DFT results

With DFT (PBE), we obtain for CoNi2Cu2 [I4/mmm] a ΔHf of 0.09 eV per atom. Calculations on KScZr2O6 [P4/mmm] with DFT-LDA (remark: doubtful: it includes the strain energy of another functional's geometry) yield a ΔHf of -3.28 eV per atom.